Within PBE0-D3(BJ), the gas-phase reaction Pt(nacnac)2 → Pt(nacnac) + nacnac (nacnac: N,N'-dimethyl-2,4-pentanediiminato) (remark: not checked against measurements) is found to have a bond dissociation enthalpy (BDE) at 298 K of 400.5 kJ/mol and a ΔrS(298 K, 1 bar) of 279 J/(mol K). Within r²SCAN+rVV10 on r²SCAN geometries, Cu interstitial in carbon-doped oxide (SiCOH) with CH3:Si = 2:3 (q = +1, mean over supercells) (remark: not checked against measurements; the glass is a bond-switching model) is found to have a migration energy barrier to a distance of 10 Å, referenced to the lowest site of 0.79 eV.